At the HSEsol level, NaLi3Mg2Ge2Se8 (P1) shows a net magnetic moment μ of 0.00 μB/atom. According to r²SCAN, Ca2Si3O8 (P21/c) has a net magnetic moment μ of 0.00 μB/atom. According to r²SCAN, Na8HfSi6O18 (R-3m) has a net magnetic moment μ of 0.00 μB/atom. According to r²SCAN, Gd8Y4Al17Si3O45N3 (P1) (remark: the magnetic order is undecided) has a net magnetic moment μ of 0.00 μB/atom. According to r²SCAN, K4Ba4Pt15 (R3m) has a net magnetic moment μ of 0.00 μB/atom. According to r²SCAN, Ru13Ir14 (Fm-3m) has a net magnetic moment μ of 0.00 μB/atom. At the r²SCAN level, NaB4N4H (P21/c) shows a net magnetic moment μ of 0.00 μB/atom. According to r²SCAN, Si6B15N14 (P-3) has a net magnetic moment μ of 0.00 μB/atom. According to GGA-PBEsol, Hf3C2As2 (R-3m) has a net magnetic moment μ of 0.00 μB/atom. At the r²SCAN level, Lu4Si6P3N17 (Cm) shows a net magnetic moment μ of 0.00 μB/atom. According to r2SCAN+rVV10, CeThO4 (I41/amd) has a net magnetic moment μ of 0.00 μB/atom. At the r²SCAN level, LiCuZnAl2Se2S3 (C2221) shows a net magnetic moment μ of 0.00 μB/atom.